{"formula": "gas-phase reaction BMe2(NMe2) → BMe2 + NMe2", "xc": "a collision-limit estimate on PBE0-D3(BJ)", "remark": "not checked against measurements", "upper limit of log10 k∞ (k∞ in s⁻¹) at 200 °C": -34.6, "upper limit of log10 k∞ (k∞ in s⁻¹) at 300 °C": -25.0, "upper limit of log10 k∞ (k∞ in s⁻¹) at 400 °C": -18.3}
{"formula": "amorphous indium gallium zinc oxide with an atomic ratio of In:Ga:Zn = 3:2:1", "case": "O atom (bonded to 3 In and 1 Ga; 3.94 Å from the defect) at an O vacancy holding one H (charge +1; as H on metal; the missing O was bonded to 3 In and 1 Ga; nearest metals Ga at 2.1 Å, In at 2.2 Å, In at 2.3 Å, In at 2.6 Å and Zn at 3.6 Å)", "xc": "r2SCAN", "remark": "such values missed their lab check; a learned potential made the glass", "¹⁷O C_Q [MHz]": 2.25, "electric-field-gradient (EFG) asymmetry η": 0.63}
{"formula": "formation of adsorbed HCl from CoCl* and H*, leaving Co*, on Al/Co-terminated CoAl(110)", "xc": "harmonic transition-state theory on rev-vdW-DF2", "remark": "this method missed its lab check on barriers; the program warned about an electronic state; no saddle was found on the path", "log10(kf/s⁻¹) at 200 °C, per site at unit coverages": -7.3, "log10(kf/s⁻¹) at 300 °C, per site at unit coverages": -3.4, "log10(kf/s⁻¹) at 400 °C, per site at unit coverages": -0.7}
{"formula": "4H-SiC", "sg": "P63mc, no. 186", "case": "N_C–N_i complex, 4H polytype, charge 0, on the C site with 4 Si at 1.88 to 1.90 Å, atom: C with 4 Si at 1.90 to 1.92 Å, 3.1 Å from the defect", "xc": "r2SCAN", "QTAIM atomic charge of C in the ground state [e]": -2.71, "Δq_Bader(C) relative to the pristine bulk [e]": 0.02}
{"formula": "SiON wet-etch step in which HF2⁻ cleaves the Si-N bond of the model cluster Si(NHSiH3)(OSiH3)(OH)-NHSiH3 in water", "case": "3 extra explicit H2O, [etchant] = 1 M, associative pathway", "xc": "PBE0-D3(BJ)/SMD//B3LYP-D4", "remark": "this method missed its lab check", "ΔGRC relative to isolated reactants (T = 25 °C) [kJ mol⁻¹]": 16.9, "Gibbs free energy change at 25 °C from the separated reactants to transition state 1 (Si-F bond-forming step) [kJ mol⁻¹]": 50.1, "ΔG(INT1, adduct) at 25 °C relative to separated reactants [kJ mol⁻¹]": 28.5, "ΔG(separated reactants → TS2) at 25 °C with 2 H transfers in TS2 [kJ mol⁻¹]": 40.8, "free energy of intermediate 2 (an adduct) with respect to the isolated reactants at 25 °C [kJ mol⁻¹]": 13.3, "ΔG(separated reactants → adduct IM3) at 25 °C [kJ mol⁻¹]": 14.1}
{"formula": "amorphous indium-zinc oxide (1:3 In:Zn)", "case": "O atom (bonded to 2 In and 2 Zn at 1.97 to 2.18 Å) (the higher in coupling of 2 such), pristine, quenched model 3", "xc": "r2SCAN", "remark": "such values missed their lab check; a learned potential made the glass", "¹⁷O C_Q [MHz]": 3.19, "electric-field-gradient (EFG) asymmetry η": 0.20}
{"formula": "[VO2(H2PO4)(OH)]− in water", "case": "tetrahedral, singlet, ligand bound by 1 phosphoryl O, protonated at phosphoryl O ×2; ligand, in any protonation state: phosphate", "xc": "B3LYP-D4/C-PCM with 12 explicit outer waters", "V–O(ligand phosphoryl) bond distance (mean) [Å]": 1.851, "⟨r(V–O_oxo)⟩ [Å]": 1.632, "average vanadium–hydroxide bond distance [Å]": 1.781, "no. of H-bonds donated to outer H₂O": 3, "count of accepted hydrogen bonds from outer-sphere water": 10}
{"formula": "Si(001)-2x1:H", "case": "reaction SiCl4(g) + H* → SiCl3* + HCl(g) (exchange with a surface group; the two bonds swap partners) at a surface Ge atom next to Ge, in-plane supercell area 2.36 nm²", "xc": "r2SCAN+rVV10", "remark": "not checked against measurements", "adsorption energy before reaction (negative if bound) [eV]": -0.28, "reaction energy from separated reactants to separated products [eV]": 0.32}
{"formula": "Cr-alloyed W(110), with a top-layer Cr fraction of 0.25", "xc": "PBEsol", "remark": "the added element's arrangement is assumed", "work function Φ [eV]": 4.81}
{"formula": "dissociation of adsorbed CH3Cl into adsorbed CH3 and Cl on Rh(211)", "xc": "optB88-vdW//rev-vdW-DF2", "remark": "not checked against measurements", "reaction energy relative to isolated adsorbed species, without coadsorbate interactions [eV]": -1.52}
{"formula": "amorphous InGaZnO4 of low density (5.53 g/cm³)", "case": "H atom (of a hydroxyl; nearest O at 0.989 and 1.64 Å; its O has Zn at 1.87 Å (which has 4 O), Zn at 1.93 Å (4 O)) at interstitial H (charge +1; as a hydroxyl; nearest metals Zn at 2.4 Å, Zn at 2.5 Å, Zn at 2.7 Å, In at 3.1 Å and Ga at 3.4 Å)", "xc": "r2SCAN", "remark": "such values missed their lab check, which had only other elements; a learned potential made the glass; includes a lasting rearrangement of the glass", "C_Q(²H) [MHz]": 0.214, "electric-field-gradient (EFG) asymmetry η": 0.08}
{"formula": "Nb at the Σ13 (431) symmetric tilt grain boundary about [-111] in bcc Mo", "case": "area per solute atom of 1.01 nm²", "xc": "PBEsol", "remark": "the same calculation in r2SCAN missed its lab check", "energy change on moving the solute from a substitutional site in bulk Mo to the most stable segregation site [eV]": -0.28}
{"formula": "methylated amorphous SiO2 (a model of SiOCH), with 2.8 Si-CH3 and 1.4 OH per nm²", "case": "bis(ethylcyclopentadienyl)ruthenium adsorbed on a full inhibitor layer of hexamethyldisilazane (bound by SiMe3(NHSiMe3) + H* → SiC3H9* + SiC3H11N; 0.7 per nm²), 1.45 nm² cell, gas at 10 Pa", "xc": "transition-state theory on r2SCAN+rVV10", "remark": "not checked against measurements; one patch of a glass that a learned potential made; the slab may have a lower form; with estimated vibrations", "common logarithm of the fraction of sites occupied by the intact molecule at equilibrium at 250 °C, disregarding reactions": -8.3}
{"formula": "two-atom system of uncharged Mn and Sr in free space", "case": "lowest electronic state found, head-on collision, vs. center-of-mass energy", "xc": "scalar-relativistic MP2", "remark": "not checked against measurements; far from CCSD(T), as second order isn't enough", "minimum approach distance at an energy of 30 eV [Å]": 1.272}
{"formula": "c-Si", "case": "C_i, charge -1, spin 1/2, about Cs symmetry, nucleus: Si with 4 Si at 2.32 to 2.36 Å, 3.68 Å from the atom with the most spin, mean of 2 alike", "xc": "HSE06", "remark": "the isotropic part lacks core polarization", "eigenvalue of A(²⁹Si) closest to zero [MHz]": -20.1, "intermediate-magnitude principal value of the ²⁹Si hyperfine tensor [MHz]": -21.1, "largest-magnitude principal value of the ²⁹Si hyperfine tensor [MHz]": -28.3}
{"formula": "gas-phase reaction SiH2(SMe2) → SiH2 + Me2S", "xc": "CCSD(T)//PBE0-D3(BJ)", "remark": "not checked against measurements", "bond strength as the dissociation enthalpy at T = 298 K [kJ mol⁻¹]": 106.7}